DFT results

Within PET-OMAD-S+D3(BJ) (machine-learned potential), InSbSSe₂ (P3m1, trigonal) ([112̄0] axis strained uniaxially by +0.5%) is found to have a mean atomic volume of 23.5 Å^3/atom.

TaNiSi₃ (Cmmm, orthorhombic) was studied in PET-OMat-S (machine-learned potential), where its mean atomic volume equals 14.4 Å^3/atom.